Task: estimate the vdW-DF-cx result for Sc2InAlGaN5 (Cm) (remark: doubtful: it includes the strain energy of another functional's geometry).
Answer: alloy formation enthalpy from the Cm parent compounds Sc2InAl2N5 and Sc2InGa2N5 -1.381 meV per atom